Calculated properties

Formula, Symmetry, Functional, Energy relative to the composition-weighted average of V6HgGe and V6CdGe in their Pm-3 forms [meV atom⁻¹]
vanadium cadmium mercury germanide (V12CdHgGe2), "Fm-3, No. 202", DFT-PBEsol, -2.111